DFT results

* RuPt [P4/mmm]: DFT-HSE06 electronic density of states near the Fermi level (within about 0.2 eV) 1.037 states/eV per atom, average band velocity magnitude at EF 6.038 10⁵ m/s